compound & space group & method & remark & formation energy referenced to the R-3m phases of TaSe2 and TaS2 [meV per atom] \\
\hline
Ta4Se5S3 & Cm & DFT-r2SCAN & doubtful: it includes the strain energy of another functional's geometry & 0.019 \\